{"formula": "Hg11K3", "sg": "Immm, no. 71", "xc": "DFT (r2SCAN)", "D_calc [g/cc]": 9.36, "decomposition energy (negative if stable) [meV per atom]": 9, "cohesive energy per atom [eV per atom]": 0.78, "Fermi-level density of states [per eV per atom]": 0.32, "measured": "density = 10.13 g/cm³ (α-La3Al11 type, X-ray density from lattice parameters)"}